Computed values

| formula | system | functional | remark | log10 of the uptake selectivity for Pt(111) over SiO₂ (ratio of rates) at 150 °C | log10 of the uptake selectivity for Pt(111) over SiO₂ (ratio of rates) at 250 °C | log10 of the uptake selectivity for Pt(111) over SiO₂ (ratio of rates) at 350 °C |
|---|---|---|---|---|---|---|
| bare platinum(111) versus amorphous SiO₂, OH coverage 4.1 nm⁻² | initial uptake of tetraisopropoxohafnium with no inhibitor, precursor partial pressure 10 Pa | transition-state theory on rev-vdW-DF2//r2SCAN+rVV10 (no better than guessing on published processes) | this method missed its lab check on sticking probabilities; first steps on ideal surfaces, not a film's selectivity; one patch of a glass that a learned potential made; the slab has a lower form; this approach missed its lab check on selectivity; uptake on Pt(111) may be too high | 0.0 | 0.0 | 0.2 |